First-principles data

Within transition-state theory on rev-vdW-DF2//r2SCAN+rVV10 (no better than guessing on published processes), the initial uptake of MoO2Cl2 with no inhibitor on clean Cu(110) compared with amorphous HfO2 with an OH density of 6.7 nm⁻² (gas-phase precursor at a pressure of 10 Pa) (remark: this method missed its lab check on sticking probabilities; first steps on ideal surfaces, not a film's selectivity; one patch of a glass that a learned potential made; this approach missed its lab check on selectivity; uptake on Cu(110) may be too high) is found to have a base-10 logarithm of the uptake rate on Cu(110) relative to HfO2 at 250 °C of 0.0.